First-principles data

La2MoO6 [I41/acd, tetragonal], S substitutional on O (S_O) (4-fold site), 1/24 substitution; LDA (remark: doubtful: it includes the strain energy of another functional's geometry); substitution energy 4.72 eV
zinc-blende SiGe [F-43m], S substituting for Ge, 1 in 27; HSE06 (remark: doubtful: it includes the strain energy of another functional's geometry); substitution energy 1.64 eV
YIr3B2 [P6/mmm, hexagonal], C substitutional on B (C_B), 1/12 substitution; PBEsol; substitution energy 2.20 eV
Sn2Ge6Se7Te [Cm, monoclinic], Al substitutional on Ge (Al_Ge) (site 1 of 5), 1/12 substitution; MACE-MPA-0 (machine-learned potential) (remark: doubtful: it includes the strain energy of another functional's geometry); substitution energy -0.26 eV
WNi4 [C2/m, monoclinic], Au substitutional on Ni (Au_Ni), 1/24 substitution; HSE06; substitution energy 0.59 eV
NbWS4 [Cm, monoclinic], vanadium substitutional on Nb (site 1 of 2), 1/6 substitution; rVV10; substitution energy 0.47 eV
KBaSb [F-43m, cubic], Si substitutional on Sb (Si_Sb), 1/8 substitution; LDA (remark: doubtful: it includes the strain energy of another functional's geometry); substitution energy 2.74 eV
MgLaPtGe2 [I-4m2], Au substituting for Pt, 1 in 5; r2SCAN+rVV10; substitution energy 0.80 eV
Cu3AlTe4 [P-43m, cubic], Sn substitutional on Al (Sn_Al), 1/4 substitution; r2SCAN (remark: doubtful); substitution energy 1.37 eV
Ti2Cu3Al [P63/mmc, hexagonal], Ga substitutional on Al (Ga_Al), 1/6 substitution; WC (remark: doubtful: it includes the strain energy of another functional's geometry); substitution energy 0.01 eV
scheelite-type ScVO4 [I41/a], Ta substituting for V, 1 in 8; LDA (remark: doubtful: it includes the strain energy of another functional's geometry); substitution energy -1.56 eV
hafnium germanate [I41/a, tetragonal], Cu substitutional on Hf (Cu_Hf), 1/8 substitution; PBEsol; substitution energy 12.86 eV